First-principles data

Ge6Mo3Si2Ta [Pm] | r²SCAN | density of states within about 0.4 eV of the Fermi energy: 0.210 states/eV per atom
Al3Ti8 [C2/m], Ga_Al center (next to 12 Ti), substituted fraction x = 1/9 | HSE06 | density of states within about 0.4 eV of the Fermi energy: 0.637 states/eV per atom
Cu4PdSb [F-43m], neutral Sb_Cu center, supercell of 24 atoms | HSE06 | density of states within about 0.4 eV of the Fermi energy: 0.198 states/eV per atom
B20 AlPt [P2_13], Sb_Pt center, substituted fraction x = 1/16 | r²SCAN | density of states within about 0.4 eV of the Fermi energy: 0.229 states/eV per atom
La2Pt3Zn2 [P2_1/m], Li_Zn center, substituted fraction x = 1/8 | GGA-PBEsol | density of states within about 0.4 eV of the Fermi energy: 0.493 states/eV per atom
ordered TaTe0.75S1.25 [Pm] | r2SCAN+D3(BJ) | density of states within about 0.4 eV of the Fermi energy: 0.528 states/eV per atom
Ga2NbPt9 [P4/mmm] | HSE06 | density of states within about 0.4 eV of the Fermi energy: 0.335 states/eV per atom
Ge3Pd3SiZr [Pm] | r²SCAN | density of states within about 0.4 eV of the Fermi energy: 0.453 states/eV per atom
La2Au2Ga [P4/mbm], Y substituting for La, 1 in 12 | r²SCAN | density of states within about 0.4 eV of the Fermi energy: 0.660 states/eV per atom
ordered Mn2FeGe0.5Si0.5 [P-4m2], Ga_Ge center, substituted fraction x = 1/4 | GGA-PBEsol (remark: doubtful) | density of states within about 0.4 eV of the Fermi energy: 0.763 states/eV per atom | spin polarization ratio near the Fermi energy: 57.28 % | total magnetization of the cell: 15.5 μ_B | maximum site-projected spin moment: 2.359 μ_B
SiTi2 [I4/mcm] | GGA-PBEsol | density of states within about 0.4 eV of the Fermi energy: 0.654 states/eV per atom
Al4N2AsP [Cc] | AM05 | density of states within about 0.4 eV of the Fermi energy: 0.070 states/eV per atom